Crystal, Symmetry, Theory, ⁴A2→⁴T2 transition energy of Cr³⁺ [eV], Cr³⁺ ⁴T1(F) band energy [eV]
CsGaF4, Pmmn, NEVPT2, 1.75, 2.91
wolframite-type ScTaO4, -, NEVPT2, 1.76, 2.77
AgAlGe2O6, C2/c, NEVPT2, 1.89, 2.87
Cs6LaSc(AsO4)4, C2/m, NEVPT2, 1.45, 2.32
NaAlGe2O6, R3, NEVPT2, 1.97, 2.96
NaScGe2O6, C2/c, NEVPT2, 1.87, 2.85
NaAlMo2O8, C2/c, NEVPT2, 2.12, 3.16